Simulation summary

r²SCAN with spin–orbit coupling gives BaLa2ZnO5 [I4/mcm, #140] a valence-band spin-splitting energy of 0.00 meV, a valence-band linear Rashba/Dresselhaus spin-splitting coefficient of 0.00 eV Å, a conduction-electron spin splitting of 0.00 meV and a CB spin-splitting coefficient α of 0.00 eV Å.

DFT-r2SCAN predicts that HfZrAl6 [I4mm, #107] has an imaginary part of the interband dielectric function at 0.5 eV of 17, an imaginary part of the interband dielectric function at 0.75 eV of 19, an imaginary part of the interband dielectric function at 1 eV of 27, an imaginary part of the interband dielectric function at 1.25 eV of 27, an imaginary part of the interband dielectric function at 1.5 eV of 27 and an imaginary part of the interband dielectric function at 2 eV of 30.

DFT-r2SCAN gives BaCu2Al3 [Cmcm, #63] an orbital-resolved DOS at E_F for Ba 5d (eV⁻¹ per Ba atom) of 0.34, an orbital-resolved DOS at E_F for Cu 3d (eV⁻¹ per Cu atom) of 0.058 and an orbital-resolved DOS at E_F for Al 3p (eV⁻¹ per Al atom) of 0.22.

r²SCAN+rVV10 predicts that Cs2LiIrBr6 [P-3m1] has an energy spacing of the two uppermost valence bands of 0.01 eV.

DFT-r2SCAN predicts that HfPdIn [P-62c] has a real part of the dielectric function at 633 nm of 7.3 and an imaginary part of the relative permittivity at 633 nm of 24.

DFT-r2SCAN gives HoTiSi [P4/nmm, #129] a density of states at the Fermi level of 0.41 per eV per atom.

DFT-r2SCAN predicts that Sc4C2BiS [P-6m2] has an average Sc Bader charge of 1.70 e, an average C Bader charge of -2.23 e, an average Bi Bader charge of -0.93 e and an average S Bader charge of -1.41 e.

r²SCAN+rVV10 predicts that C7H5Cl2FN2O3 [P-1, #2] has an elastic stiffness C24 of -2.7 GPa, an elastic stiffness C25 of -0.8 GPa, an elastic stiffness C26 of 5.4 GPa, an elastic stiffness C34 of -2.1 GPa, an elastic stiffness C35 of -4.4 GPa and an elastic stiffness C36 of 4.1 GPa.

r²SCAN+rVV10 predicts that C12H34Cl6O14Tb2 [P-1, #2] has a m*_h (30° off [1−11]) of 5.4 m_e, a m*_h (14° off [11−1]) of 14 m_e and a m*_h (13° off [1−1−1]) of 20 m_e.

DFT-r2SCAN predicts that BaNi2Sn2 [P4/nmm, #129] has an orbital-resolved DOS at E_F for Ba 5d (eV⁻¹ per Ba atom) of 0.56, an orbital-resolved DOS at E_F for Ni 3d (eV⁻¹ per Ni atom) of 0.66, an orbital-resolved DOS at E_F for Sn 5s (eV⁻¹ per Sn atom) of 0.040 and an orbital-resolved DOS at E_F for Sn 5p (eV⁻¹ per Sn atom) of 0.59.

DFT-r2SCAN predicts that La3Zn3Ga2 [Cmcm, #63] has a bulk modulus B of 54 GPa.

DFT-r2SCAN gives ZrTa2Ir2Ga2 [R-3m, #166] a reflectivity for light of wavelength 450 nm of 51 %, a reflectivity for light of wavelength 550 nm of 46 %, a reflectivity for light of wavelength 633 nm of 45 % and a reflectivity for light of wavelength 650 nm of 44 %.